According to PBEsol, a freestanding sheet of HfSSe5SnZr has a mixing energy relative to isostructural HfZrSnSe6 and HfZrSnS6 sheets of -2.270 meV per atom.